[r2SCAN] amorphous InGaZnO4 (a-InGaZnO4), O atom (bonded to 1 In and 3 Ga; to 1 In and 2 Ga without the defect; 3.92 Å from the defect) at an O vacancy holding two H (charge +2; as one H on metal and a hydroxyl; the missing O was bonded to 2 Ga and 1 Zn; nearest metals Ga at 2.0 Å, Zn at 2.1 Å, Ga at 2.5 Å, Ga at 3.1 Å and In at 3.4 Å) (remark: not checked against measurements; a learned potential made the glass; without the cell's charged background, about 0.2 eV higher per unit of positive charge; with the core hole its sign may differ): initial-state chemical shift of the O 1s binding energy from its mean in the defect-free film = 0.43 eV, initial-state chemical shift of the O 1s XPS binding energy from the same atom's defect-free value = 0.54 eV